Ni (Fm-3m) was studied in PET-OMat-S (machine-learned potential), where its arithmetic mean of the Voigt and Reuss shear moduli equals 93.11 GPa, its E_Hill equals 242.8 GPa, its elastic constant C11 equals 283.6 GPa, its elastic constant C12 equals 168.2 GPa and its elastic constant C44 equals 128.3 GPa. Measurements on it find a shear modulus of 75 GPa (fcc), a Young's modulus of 210 GPa (fcc), a C11 of 246.5 GPa (fcc), a C12 of 147.3 GPa (cubic, single crystal, 298 K) and a C44 of 118 GPa (fcc, single crystal, 298 K).
cubic Y-Ga compound YGa₃ (Pm3̄m) was studied in PET-OMat-S (machine-learned potential), where its arithmetic mean of the Voigt and Reuss shear moduli equals 32.18 GPa, its E_Hill equals 81.99 GPa, its elastic constant C11 equals 105.5 GPa, its elastic constant C12 equals 37.94 GPa, its elastic constant C44 equals 31.15 GPa and its νH equals 0.274.